Computed values

formula	symmetry	case	method	remark	overall ΔE per removed atom [eV]
clean bixbyite Y2O3(111)	-	reaction Y* + 3 HCl(g) + 2 CH3CN(g) → Y vacancy holding 3 H + YCl3(CH3CN)2(g) at a top Y atom (originally bonded to 5 O), 1.94 nm² slab cell	HSE06-D3(BJ)//r²SCAN+rVV10	not checked against measurements	-2.40
bulk solid phase of MgF2	P42/mnm	etch reaction MgF2(s) + 2 H(Me2amd)(g) → Mg(Me2amd)2(g) + 2 HF(g) (Me2amd = N,N'-dimethylacetamidinate)	ωB97M-V//r²SCAN+rVV10	only r2SCAN+rVV10 has a lab check's verdict	4.41
fluorinated monoclinic ZrO2(-111), with 18.0 F per nm²	-	reaction Zr* + 4 F* + N2H4(g) → Zr vacancy + ZrF4(N2H4)(g) at a top Zr atom (originally bonded to 6 F; already out on the surface, 6.4 Å from its lattice site), in a rebuilt form of the surface, 1.33 nm² cell	r²SCAN+rVV10	not checked against measurements; the surface has many rebuilt forms, and lower ones may exist; the surface is metastable, as it has a lower form	1.42
α-AlF3(01-12) at its fivefold-coordinated site	-	reaction Al* + 3 F* + Htfac(g) → Al vacancy + AlF2(tfac)(g) + HF(g) (tfac = trifluoroacetylacetonate) at a top Al atom (originally bonded to 5 F), 1.92 nm² slab cell	RPBE//r²SCAN+rVV10	r2SCAN+rVV10 missed its lab check on which materials etch	2.50
(-111) surface of HfF4	-	reaction Hf* + 4 F* + 4 Al(CH3)3(g) → Hf vacancy + Hf(CH3)4(g) + 4 AlF(CH3)2(g) at a top Hf atom (originally bonded to 6 F), 1.78 nm² slab cell	ωB97M-V//r²SCAN+rVV10	r2SCAN+rVV10 missed its lab check on which materials etch	4.07
bare (100) facet of MgO	-	reaction Mg* + 2 HCl(g) + 2 NMe3(g) → Mg vacancy holding 2 H + MgCl2(NMe3)2(g) at a top Mg atom (originally bonded to 5 O), 1.41 nm² slab cell	ωB97M-V//r²SCAN+rVV10	not checked against measurements	-1.59
bulk SrF2	Fm-3m	etch reaction SrF2(s) + HI(g) → SrFI(g) + HF(g)	RPBE//r²SCAN+rVV10	only r2SCAN+rVV10 has a lab check's verdict	2.91
β-PbF2(111) slab	-	reaction Pb* + 2 F* + 2 Sn(acac)2(g) → Pb vacancy + Pb(acac)2(g) + 2 SnF(acac)(g) at a top Pb atom (originally bonded to 7 F), 1.35 nm² slab cell	ωB97M-V//r²SCAN+rVV10	r2SCAN+rVV10 missed its lab check on which materials etch; may include a rearrangement of the surface; the vacancy's form may be peculiar to r2SCAN+rVV10	2.14
(001) surface of CuCl2	-	reaction Cu* + 2 Cl* + dmpe(g) → Cu vacancy + CuCl2(dmpe)(g) (dmpe = 1,2-bis(dimethylphosphino)ethane) at a top Cu atom (originally bonded to 4 Cl), 1.67 nm² slab cell	HSE06-D3(BJ)//r²SCAN+rVV10	not checked against measurements; a lower magnetic state may exist; its electronic state is in doubt	1.42
bulk solid phase of SnF4	I4/mmm	etch reaction SnF4(s) + 2 CO(g) → SnF4(CO)2(g)	r²SCAN+rVV10	-	1.50
bulk solid phase of CaF2	Fm-3m	etch reaction CaF2(s) + TMEDA(g) → CaF2(TMEDA)(g) (TMEDA = tetramethylethylenediamine)	rev-vdW-DF2//r²SCAN+rVV10	only r2SCAN+rVV10 has a lab check's verdict	2.50
bulk iron	Im-3m	etch reaction Fe(s) + 2 HCl(g) + 2 NH3(g) → FeCl2(NH3)2(g) + H2(g)	rev-vdW-DF2//r²SCAN+rVV10	only r2SCAN+rVV10 has a lab check's verdict	-0.91
bulk solid phase of CoF2	P42/mnm	etch reaction CoF2(s) + 2 Hacac(g) → Co(acac)2(g) + 2 HF(g)	r²SCAN+rVV10	another spin state is close in energy	1.62
(10-10) surface of LaCl3	-	reaction La* + 3 Cl* + C2H6(g) → La vacancy + LaCl2(C2H5)(g) + HCl(g) at a top La atom (originally bonded to 8 Cl), 1.96 nm² slab cell	r²SCAN+rVV10	this method missed its lab check on which materials etch	7.54
ScF3(100) surface at its five-coordinated site	-	reaction Sc* + 3 F* + 3 H2O(g) → Sc vacancy + Sc(OH)3(g) + 3 HF(g) at a top Sc atom (originally bonded to 5 F), 1.62 nm² slab cell	HSE06-D3(BJ)//r²SCAN+rVV10	r2SCAN+rVV10 missed its lab check on which materials etch; includes a rearrangement of the surface; the vacancy's form may be peculiar to r2SCAN+rVV10	7.64
CuCl(110)	-	reaction Cu* + Cl* + SMe2(g) → Cu vacancy + CuCl(SMe2)(g) at a top Cu atom (originally bonded to 3 Cl), 1.60 nm² cell	HSE06-D3(BJ)//r²SCAN+rVV10	not checked against measurements; the whole slab distorted, so it may not be the real surface	1.12
bulk solid phase of AgCl	Fm-3m	etch reaction AgCl(s) + H(Me2amd)(g) → Ag(Me2amd)(g) + HCl(g) (Me2amd = N,N'-dimethylacetamidinate)	ωB97M-V//r²SCAN+rVV10	only r2SCAN+rVV10 has a lab check's verdict	3.50
(111) surface of BaF2	-	reaction Ba* + 2 F* + 2 CH4(g) → Ba vacancy + Ba(CH3)2(g) + 2 HF(g) at a top Ba atom (originally bonded to 7 F), 1.48 nm² slab cell	HSE06-D3(BJ)//r²SCAN+rVV10	r2SCAN+rVV10 missed its lab check on which materials etch	11.45